Simulation summary

crystal & symmetry & system & functional & strain-induced change in total energy [meV atom⁻¹] & mean in-plane normal stress in the tension-positive convention [GPa] \\
\hline
ordered Si$_{0.5}$Ge$_{0.5}$ & Pmna & -3% biaxial strain in the (001) plane & Tersoff (force field) & 18.57 & -4.759 \\